Simulation summary

Within rev-vdW-DF2//r2SCAN+rVV10, the ligand transfer F* + HCl → Cl* + HF, which hands Cl to a top Sc atom (originally bonded to 5 F) on ScF3(100) at its fivefold site (1.62 nm² cell) (remark: r2SCAN+rVV10 missed its lab check on barriers; a barrierless path may exist; a higher saddle may lie on the way; a lower path may exist; the saddle covers only a later part of the step; the saddle may be that of another motion) is found to have a forward activation energy, relative to the initial state (IS) of 0.75 eV, an energy of the transition state relative to the isolated reactants of -0.08 eV and an Ea,overall (largest rise from any state to a later one, incl. desorption) of 0.96 eV.
the elementary step *PF → *F + *P on the Al-terminated (100) surface of RuAl was studied in optB88-vdW//rev-vdW-DF2 (remark: the same calculation in rev-vdW-DF2 missed its lab check; no saddle, as the path falls straight to the products), where its barrier along the proposed path, relative to the adsorbed reactant equals 0.16 eV.
the gas-phase reaction [Hf(OiPr)4]2 → 2 Hf(OiPr)4 was studied in PBE0-D3(BJ) (remark: not checked against measurements), where its reaction enthalpy for dissociation at 298 K equals 151.3 kJ mol⁻¹ and its reaction entropy at 298 K and 1 bar equals 312 J/(mol K).
Within r2SCAN+rVV10 on rev-vdW-DF2 geometries, an ordered monolayer of the alcohol C18H38O (R-OH → RO* + H*, R = octadecyl, H* on a surface anion) on bare m-HfO2(001) surface (surface density 2.53 molecules per nm², 2 in each cell) (remark: this kind of calculation missed its lab check; such changes were mostly too negative) is found to have a ΔΦ (vacuum level shift, no band bending) of -1.13 eV.
Within transition-state theory on rev-vdW-DF2//r2SCAN+rVV10, the reaction [C2H5S]* + HfCp(NMe2)3 → NMe2* + [C2H5S]Hf(C5H5)(NMe2)2 (HfCp(NMe2)3 = (cyclopentadienyl)tris(dimethylamido)hafnium) at a full inhibitor layer of ethanethiol (bound by EtSH → C2H5S* + ½ H2; 6.1 per nm²), less one molecule per cell, on bare W(110) (1.48 nm² cell, gas at 10 Pa) (remark: not checked against measurements; from a constrained structure, not a true saddle; the final products' energy is unknown; with estimated vibrations) is found to have a log10 of the site-normalized net reaction rate in s⁻¹ at 150 °C, with competing channels neglected of -29.9, a log10 of the site-normalized net reaction rate in s⁻¹ at 250 °C, with competing channels neglected of -25.6 and a log10 of the site-normalized net reaction rate in s⁻¹ at 350 °C, with competing channels neglected of -22.6.
Within binary-encounter-Bethe (BEB) theory on Hartree-Fock orbitals with an ωB97M-V threshold, gaseous Rh(acac)(chd) (name: (acetylacetonato)(1,3-cyclohexadiene)rhodium) (remark: not checked against measurements; Hartree-Fock's electronic state may differ from DFT's) is found to have a total electron impact ionisation cross-section at 50 eV of 30.9 Å², a total electron impact ionisation cross-section at 70 eV of 33.2 Å², a total electron impact ionisation cross-section at 100 eV of 32.9 Å², a total electron impact ionisation cross-section at 200 eV of 26.7 Å², a total electron impact ionisation cross-section at 500 eV of 16.0 Å² and a total electron impact ionisation cross-section at 1000 eV of 9.78 Å².
CeCo4B4-type B4Rh4Y (r2SCAN-relaxed structure) was studied in LAK + Boltzmann transport with a constant relaxation time (remark: the same calculation in r2SCAN missed its lab check on Hall coefficients for a constant mean free path), where its ordinary RH at 295 K (H ∥ a, low-field limit, negative if electron-like) equals -0.670 ×10⁻¹⁰ m³/C, its normal Hall coefficient at 295 K in a weak magnetic field parallel to c (negative for n-type conduction) equals -2.91 ×10⁻¹⁰ m³/C and its directional mean of the ordinary Hall coefficient for ωcτ ≪ 1 at 295 K (RH < 0 for electrons) equals -1.42 ×10⁻¹⁰ m³/C.
Within PBEsol on r2SCAN geometries, the IDB*-type inversion domain boundary on the (10-10) plane of CdS [P63mc, #186] (remark: not checked against measurements) is found to have a fault energy per unit area of 104 mJ/m².
Within optB88-vdW//rev-vdW-DF2, MoO2(acac)* → MoO2* + acac* on Mo(111) (acac: acetylacetonate) (remark: this method puts whole depositions too far uphill) is found to have a ΔE of reaction with adsorbates at infinite separation of -0.58 eV.
Within LAK on r2SCAN geometries, an O atom (bonded to 3 In and 1 Zn at 2.04 to 2.41 Å) in amorphous In-Zn oxide (In:Zn = 1:1) (defect-free, quenched sample 4) (remark: such values missed their lab check; a learned potential made the glass) is found to have a nuclear quadrupole coupling constant C_Q of ¹⁷O of -1.35 MHz.
Within PBEsol (partly with r2SCAN force constants) + T-matrix and Boltzmann transport, Pb substituting for Ga in GaN (defect charge +1, concentration 1e20 cm⁻³, carrier-phonon scattering not included) (remark: the same calculation in r2SCAN missed its lab check on dopants that give free carriers; the defect's scattering is probably a little low; from a small supercell, whose images affect the defect strongly) is found to have a mean defect-induced phonon scattering rate at 1 THz of 0.28 ns⁻¹, a mean defect-induced phonon scattering rate at 1.5 THz of 2.2 ns⁻¹, a mean defect-induced phonon scattering rate at 2 THz of 15 ns⁻¹, a mean defect-induced phonon scattering rate at 3 THz of 200 ns⁻¹, a mean defect-induced phonon scattering rate at 4 THz of 46 ns⁻¹ and a mean defect-induced phonon scattering rate at 6 THz of 39 ns⁻¹.
An isolated 0.39 nm thick (001) slab of MoSi2 [I4/mmm, #139] (atomic layers: 3, termination: Si on Mo (both surfaces), as-cut outer layer spacing: 1.29 Å) was studied in r2SCAN (remark: not checked against measurements; the relaxation wasn't fully converged; magnetic here, unlike the bulk, perhaps spuriously), where its per-atom excess energy E_exc vs. bulk (0 K) equals 1.042 eV atom⁻¹ and its energy relative to bulk, normalised to the nominal surface area (T = 0 K) equals 2.44 J m-2.
Within r2SCAN on HSE06 geometries, a defect pair of a vacancy on the In sublattice and W substituting for In in GaInO4Zn [P2/m, #10] (Ga and Zn ordered in rows, charge +2, spin 1, on the In site with 6 O at a mean 2.19 Å and the In site with 6 O at a mean 2.19 Å, about C2 symmetry) is found to have a N↑ − N↓ summed over all Ga atoms of -0.01 electrons, a N↑ − N↓ summed over all In atoms of -0.02 electrons, a N↑ − N↓ summed over all O atoms of 1.95 electrons, a N↑ − N↓ summed over all W atoms of 0.00 electrons and a N↑ − N↓ summed over all Zn atoms of 0.09 electrons.
an isolated system of one neutral lanthanum atom and one neutral mercury atom (ΔE = E_pair − ΣE_atom, lowest electronic state identified) was studied in scalar-relativistic ωB97M-V (remark: not checked against measurements), where its pair potential V(r) at r = 0.4 Å equals 9392.0 eV, its pair potential V(r) at r = 0.45 Å equals 6585.9 eV, its pair potential V(r) at r = 0.5 Å equals 4773.2 eV, its pair potential V(r) at r = 0.6 Å equals 2640.0 eV, its pair potential V(r) at r = 0.7 Å equals 1523.5 eV and its pair potential V(r) at r = 0.8 Å equals 924.9 eV.
Si_2O≡Si dangling bond near the Si(001)/SiO2 interface (Si side of interface 1, d = 1.3 Å) was studied in r2SCAN (remark: one site in one model; the same calculation in HSE06 failed its lab check), where its E(+1/0) − EV, with EV of Si equals 0.00 eV.
Ta substituting for Ge in α-quartz GeO2 (optimal growth conditions for doping, Ta at -4.21 eV and Ge at 0 eV on a chemical-potential scale where the pure elements are 0) was studied in r2SCAN with HSE06 band edges (remark: not checked against measurements), where its defect formation energy ΔHD,q (q = +1, EF = EV) equals -2.92 eV, its defect formation energy ΔHD,q (q = -1, EF = EV) equals 6.57 eV and its defect formation energy with EF halfway between the VBM and CBM equals -0.18 eV.